Simulation summary

r2SCAN+rVV10 run on BiSn2Sr2 (Cmmm, #65) finished: imaginary part of the interband dielectric function at 3 eV = 13, imaginary part of the interband dielectric function at 5 eV = 5.4
DFT (r2SCAN) run on Pd2Y2Si (C2/c, #15) finished: imaginary part of the interband dielectric function at 3 eV = 8.5, imaginary part of the interband dielectric function at 5 eV = 8.3
DFT (r2SCAN) run on Ga2Ag6Sr (P4/mmm, #123) finished: imaginary part of the interband dielectric function at 0.5 eV = 96, imaginary part of the interband dielectric function at 0.75 eV = 79, imaginary part of the interband dielectric function at 1 eV = 39, imaginary part of the interband dielectric function at 1.25 eV = 22, imaginary part of the interband dielectric function at 1.5 eV = 18, imaginary part of the interband dielectric function at 2 eV = 10
DFT (r2SCAN) run on HoCuAs2 (P4/nmm) finished: imaginary part of the interband dielectric function at 3 eV = 13, imaginary part of the interband dielectric function at 5 eV = 7.8
DFT (r2SCAN) run on SnRhNiLaP (P4/nmm, #129) finished: imaginary part of the interband dielectric function at 0.5 eV = 25, imaginary part of the interband dielectric function at 0.75 eV = 21, imaginary part of the interband dielectric function at 1 eV = 24, imaginary part of the interband dielectric function at 1.25 eV = 25, imaginary part of the interband dielectric function at 1.5 eV = 23, imaginary part of the interband dielectric function at 2 eV = 19
r2SCAN+rVV10 run on WNbS4 (Pm, #6) finished: imaginary part of the interband dielectric function at 3 eV = 11, imaginary part of the interband dielectric function at 5 eV = 11
DFT (r2SCAN) run on CoMnSi (P-62m, #189) finished: imaginary part of the interband dielectric function at 0.5 eV = 19, imaginary part of the interband dielectric function at 0.75 eV = 18, imaginary part of the interband dielectric function at 1 eV = 21, imaginary part of the interband dielectric function at 1.25 eV = 28, imaginary part of the interband dielectric function at 1.5 eV = 23, imaginary part of the interband dielectric function at 2 eV = 25
DFT (r2SCAN) run on ZnAuAg2Ca4 (R-3m, #166) finished: imaginary part of the interband dielectric function at 0.5 eV = 44, imaginary part of the interband dielectric function at 0.75 eV = 11, imaginary part of the interband dielectric function at 1 eV = 4.6, imaginary part of the interband dielectric function at 1.25 eV = 2.5, imaginary part of the interband dielectric function at 1.5 eV = 2.4, imaginary part of the interband dielectric function at 2 eV = 5.6
DFT (r2SCAN) run on ZrTi4Fe5 (P4/mmm) finished: imaginary part of the interband dielectric function at 0.5 eV = 61, imaginary part of the interband dielectric function at 0.75 eV = 39, imaginary part of the interband dielectric function at 1 eV = 25, imaginary part of the interband dielectric function at 1.25 eV = 21, imaginary part of the interband dielectric function at 1.5 eV = 19, imaginary part of the interband dielectric function at 2 eV = 18
DFT (r2SCAN) run on LaYIr4 (F-43m) finished: imaginary part of the interband dielectric function at 0.5 eV = 91, imaginary part of the interband dielectric function at 0.75 eV = 74, imaginary part of the interband dielectric function at 1 eV = 59, imaginary part of the interband dielectric function at 1.25 eV = 58, imaginary part of the interband dielectric function at 1.5 eV = 49, imaginary part of the interband dielectric function at 2 eV = 32
DFT (r2SCAN) run on Ca2NiCu3Ga4 (P-4m2) finished: imaginary part of the interband dielectric function at 0.5 eV = 84, imaginary part of the interband dielectric function at 0.75 eV = 56, imaginary part of the interband dielectric function at 1 eV = 34, imaginary part of the interband dielectric function at 1.25 eV = 25, imaginary part of the interband dielectric function at 1.5 eV = 18, imaginary part of the interband dielectric function at 2 eV = 14
r2SCAN+rVV10 run on ZrPdTe3 (P21/m, #11) finished: imaginary part of the interband dielectric function at 3 eV = 9.5, imaginary part of the interband dielectric function at 5 eV = 7.3
r2SCAN+U run on NiLaCaO4 (I4mm, #107) finished: imaginary part of the interband dielectric function at 3 eV = 1.5, imaginary part of the interband dielectric function at 5 eV = 0.87
DFT (r2SCAN) run on Sn4AlAu3Ba2 (P-4m2, #115) finished: imaginary part of the interband dielectric function at 0.5 eV = 55, imaginary part of the interband dielectric function at 0.75 eV = 29, imaginary part of the interband dielectric function at 1 eV = 19, imaginary part of the interband dielectric function at 1.25 eV = 11, imaginary part of the interband dielectric function at 1.5 eV = 15, imaginary part of the interband dielectric function at 2 eV = 20
DFT (r2SCAN) run on Ni3Co3Ti2 (Pmmm, #47) finished: imaginary part of the interband dielectric function at 0.5 eV = 29, imaginary part of the interband dielectric function at 0.75 eV = 24, imaginary part of the interband dielectric function at 1 eV = 26, imaginary part of the interband dielectric function at 1.25 eV = 29, imaginary part of the interband dielectric function at 1.5 eV = 42, imaginary part of the interband dielectric function at 2 eV = 54
DFT (r2SCAN) run on Ru5Sc4Y (P4/mmm, #123) finished: imaginary part of the interband dielectric function at 0.5 eV = 29, imaginary part of the interband dielectric function at 0.75 eV = 13, imaginary part of the interband dielectric function at 1 eV = 5.6, imaginary part of the interband dielectric function at 1.25 eV = 4.3, imaginary part of the interband dielectric function at 1.5 eV = 5.6, imaginary part of the interband dielectric function at 2 eV = 9.3
DFT (r2SCAN) run on Au3CaSb2 (Immm, #71) finished: imaginary part of the interband dielectric function at 0.5 eV = 41, imaginary part of the interband dielectric function at 0.75 eV = 33, imaginary part of the interband dielectric function at 1 eV = 33, imaginary part of the interband dielectric function at 1.25 eV = 37, imaginary part of the interband dielectric function at 1.5 eV = 40, imaginary part of the interband dielectric function at 2 eV = 27
DFT (r2SCAN) run on AgPd2Co (R-3m, #166) finished: imaginary part of the interband dielectric function at 3 eV = 13, imaginary part of the interband dielectric function at 5 eV = 4.4
DFT (r2SCAN) run on ZnNiMg4 (I4/mcm, #140) finished: imaginary part of the interband dielectric function at 3 eV = 7.9, imaginary part of the interband dielectric function at 5 eV = 2.1
DFT (r2SCAN) run on AlCo4Hf (F-43m, #216) finished: imaginary part of the interband dielectric function at 3 eV = 18, imaginary part of the interband dielectric function at 5 eV = 11
DFT (r2SCAN) run on Pd8Ca2As (Amm2, #38) finished: imaginary part of the interband dielectric function at 3 eV = 9.8, imaginary part of the interband dielectric function at 5 eV = 4.5
DFT (r2SCAN) run on NiPd4Pt2 (Cmmm) finished: imaginary part of the interband dielectric function at 3 eV = 10, imaginary part of the interband dielectric function at 5 eV = 4.6
DFT (r2SCAN) run on Sc2PtGe2 (P4/mbm) finished: imaginary part of the interband dielectric function at 0.5 eV = 42, imaginary part of the interband dielectric function at 0.75 eV = 21, imaginary part of the interband dielectric function at 1 eV = 19, imaginary part of the interband dielectric function at 1.25 eV = 22, imaginary part of the interband dielectric function at 1.5 eV = 19, imaginary part of the interband dielectric function at 2 eV = 15
DFT (r2SCAN) run on In3Au2RhY3 (P-62m, #189) finished: imaginary part of the interband dielectric function at 3 eV = 16, imaginary part of the interband dielectric function at 5 eV = 7.1
DFT (r2SCAN) run on Zr10Ge7 (P-31m, #162) finished: imaginary part of the interband dielectric function at 3 eV = 13, imaginary part of the interband dielectric function at 5 eV = 13
DFT (r2SCAN) run on Zr3MgP4 (P2/c, #13) finished: imaginary part of the interband dielectric function at 3 eV = 9.8, imaginary part of the interband dielectric function at 5 eV = 12
DFT (r2SCAN) run on Au2Cu3La3 (Cmcm, #63) finished: imaginary part of the interband dielectric function at 3 eV = 9.4, imaginary part of the interband dielectric function at 5 eV = 5.0
DFT (r2SCAN) run on AlZnNi2 (P4/mmm, #123) finished: imaginary part of the interband dielectric function at 3 eV = 5.9, imaginary part of the interband dielectric function at 5 eV = 7.5
r2SCAN+rVV10 run on SnBa2GeN (P21/m, #11) finished: imaginary part of the interband dielectric function at 0.5 eV = 4.6, imaginary part of the interband dielectric function at 0.75 eV = 6.6, imaginary part of the interband dielectric function at 1 eV = 5.3, imaginary part of the interband dielectric function at 1.25 eV = 5.1, imaginary part of the interband dielectric function at 1.5 eV = 7.1, imaginary part of the interband dielectric function at 2 eV = 9.2
DFT (r2SCAN) run on NiMoZr4 (F-43m, #216) finished: imaginary part of the interband dielectric function at 0.5 eV = 112, imaginary part of the interband dielectric function at 0.75 eV = 67, imaginary part of the interband dielectric function at 1 eV = 46, imaginary part of the interband dielectric function at 1.25 eV = 34, imaginary part of the interband dielectric function at 1.5 eV = 29, imaginary part of the interband dielectric function at 2 eV = 23
DFT (r2SCAN) run on C15 Ru2La (Fd-3m, #227) finished: imaginary part of the interband dielectric function at 3 eV = 19, imaginary part of the interband dielectric function at 5 eV = 9.9
DFT (r2SCAN) run on MnTi2Zr (Immm, #71) finished: imaginary part of the interband dielectric function at 0.5 eV = 36, imaginary part of the interband dielectric function at 0.75 eV = 40, imaginary part of the interband dielectric function at 1 eV = 36, imaginary part of the interband dielectric function at 1.25 eV = 28, imaginary part of the interband dielectric function at 1.5 eV = 29, imaginary part of the interband dielectric function at 2 eV = 32